Within optB86b-vdW, monoclinic AlNbO4 is found to have a volumetric mass density of 4.28 g/cm3 and a decomposition energy (negative if stable) of -14 meV atom⁻¹.
Na3AlP2 (Ibam, orthorhombic) was studied in DFT-r2SCAN, where its volumetric mass density equals 1.96 g/cm3, its decomposition energy (negative if stable) equals -67 meV atom⁻¹ and its cohesive energy equals 2.92 eV per atom. When Na3AlP2 (Ibam) is measured, the density is 1.94 g/cm³ (orthorhombic, calculated from X-ray cell).